Calculated properties

Zr5C3N2 (R-3m) | r2SCAN+rVV10 | shear modulus G: 185 GPa | Young's modulus E: 444 GPa
Sr3CdO (P4/mmm) | r2SCAN+rVV10 | shear modulus G: 23 GPa | Young's modulus E: 57 GPa
Hf3ZrO (R3, rhombohedral) | r2SCAN meta-GGA | shear modulus G: 79 GPa | Young's modulus E: 201 GPa
Ca3Pt4Cd8 (Fm-3m, cubic) | r2SCAN meta-GGA | shear modulus G: 27 GPa | Young's modulus E: 73 GPa
Zn(C4H6N2)(HPO3) (P2_12_12_1, orthorhombic) | r2SCAN+rVV10 | shear modulus G: 9 GPa | Young's modulus E: 24 GPa
cubic SrHfO3 | r2SCAN meta-GGA | shear modulus G: 107 GPa | Young's modulus E: 266 GPa; vs observed: SrHfO3 (orthorhombic perovskite, Pnma): shear modulus 87.9 GPa (ceramic, 298 K, 91% dense, ultrasonic pulse-echo); SrHfO3 (perovskite, Pnma): Young's modulus 220 GPa (polycrystal, 91% dense)
ZrFeP (Pnma, orthorhombic) | r2SCAN+rVV10 | shear modulus G: 105 GPa | Young's modulus E: 259 GPa
TbCo2Ni3 (Cmmm, orthorhombic) | r2SCAN meta-GGA | shear modulus G: 65 GPa | Young's modulus E: 171 GPa
Lu6N5 (C2/m, monoclinic) | r2SCAN meta-GGA | shear modulus G: 124 GPa | Young's modulus E: 294 GPa
Cu7Au5 (P4/mmm) | r2SCAN meta-GGA | shear modulus G: 38 GPa | Young's modulus E: 105 GPa
ZrTaOs (Imma, orthorhombic) | r2SCAN meta-GGA | shear modulus G: 85 GPa | Young's modulus E: 225 GPa
TmNi4In (F-43m) | r2SCAN meta-GGA | shear modulus G: 64 GPa | Young's modulus E: 168 GPa
Cu8RhB8C31N32 (P1) | r2SCAN meta-GGA | shear modulus G: 8 GPa | Young's modulus E: 22 GPa
YZrGe (P4/nmm) | r2SCAN+rVV10 | shear modulus G: 49 GPa | Young's modulus E: 124 GPa
Ag8PdIn7Te8Se8 (C2, monoclinic) | r2SCAN+rVV10 | shear modulus G: 11 GPa | Young's modulus E: 31 GPa
Ba9Sn3O2 (P-3m1, trigonal) | r2SCAN meta-GGA | shear modulus G: 20 GPa | Young's modulus E: 49 GPa
Fe3Al3Ge2 (P-1, triclinic) | r2SCAN meta-GGA | shear modulus G: 69 GPa | Young's modulus E: 171 GPa
NiPTe3 (C2/m) | r2SCAN+rVV10 | shear modulus G: 19 GPa | Young's modulus E: 48 GPa
Hf6Zr3N (Cmc2_1, orthorhombic) | r2SCAN+rVV10 | shear modulus G: 68 GPa | Young's modulus E: 171 GPa
Ni2HfSi (P6_3/mmc, hexagonal) | r2SCAN meta-GGA | shear modulus G: 104 GPa | Young's modulus E: 264 GPa
Ta2RhAl3 (P63/mmc) | r2SCAN meta-GGA | shear modulus G: 116 GPa | Young's modulus E: 289 GPa
HfZr2C2 (C2/m) | r2SCAN meta-GGA | shear modulus G: 114 GPa | Young's modulus E: 279 GPa
HfNb3Ga2C2 (P3m1, trigonal) | r2SCAN+rVV10 | shear modulus G: 115 GPa | Young's modulus E: 285 GPa
HfTaC (Pnma, orthorhombic) | r2SCAN meta-GGA | shear modulus G: 132 GPa | Young's modulus E: 329 GPa